When interstitial H in amorphous In-Ga oxide (In:Ga = 1:5) (180-atom sample no. 6) is calculated with r²SCAN + transition-state theory (remark: a learned potential made the glass; the activation energy is too high, to judge by measurements), the log10 of the defect's diffusivity in cm²/s (at 100 °C, Fermi level at the conduction band minimum, with trapping at charge -1) is -22.7, the log10 of the defect's diffusivity in cm²/s (at 200 °C, Fermi level at the conduction band minimum, with trapping at charge -1) is -18.3, the log10 of the defect's diffusivity in cm²/s (at 300 °C, Fermi level at the conduction band minimum, with trapping at charge -1) is -15.3 and the log10 of the defect's diffusivity in cm²/s (at 400 °C, Fermi level at the conduction band minimum, with trapping at charge -1) is -13.2.
When an O vacancy in amorphous InGaZnO4 of low density (5.24 g/cm³) (168-atom sample no. 5) is calculated with DD-PBE0 + transition-state theory with r²SCAN prefactors (remark: a learned potential made the glass; not checked against measurements; corrected for the glass's own relaxation), the log10 of the defect's diffusivity in cm²/s (at 100 °C, Fermi level at the conduction band minimum, with trapping at charge 0) is -36.9, the log10 of the defect's diffusivity in cm²/s (at 200 °C, Fermi level at the conduction band minimum, with trapping at charge 0) is -29.0, the log10 of the defect's diffusivity in cm²/s (at 300 °C, Fermi level at the conduction band minimum, with trapping at charge 0) is -23.9 and the log10 of the defect's diffusivity in cm²/s (at 400 °C, Fermi level at the conduction band minimum, with trapping at charge 0) is -20.3.
We ran r²SCAN + transition-state theory on oxygen vacancy in amorphous indium–zinc oxide (In:Zn atomic ratio 1:5) (150-atom sample no. 5) (remark: a learned potential made the glass; not checked against measurements) and found that its log10 of the defect's diffusivity in cm²/s (charge +2, at 100 °C) is -17.9, its log10 of the defect's diffusivity in cm²/s (charge +2, at 200 °C) is -14.2, its log10 of the defect's diffusivity in cm²/s (charge +2, at 300 °C) is -11.9 and its log10 of the defect's diffusivity in cm²/s (charge +2, at 400 °C) is -10.2.
When an O vacancy in amorphous Ga2O3 (180-atom sample no. 8) is calculated with HISS + transition-state theory with r²SCAN prefactors (remark: a learned potential made the glass; not checked against measurements; the highest saddle's energy is only estimated), the log10 of the defect's diffusivity in cm²/s (at 100 °C, Fermi level at the conduction band minimum, with trapping at charge 0) is -53.8, the log10 of the defect's diffusivity in cm²/s (at 200 °C, Fermi level at the conduction band minimum, with trapping at charge 0) is -42.8, the log10 of the defect's diffusivity in cm²/s (at 300 °C, Fermi level at the conduction band minimum, with trapping at charge 0) is -35.6 and the log10 of the defect's diffusivity in cm²/s (at 400 °C, Fermi level at the conduction band minimum, with trapping at charge 0) is -30.5.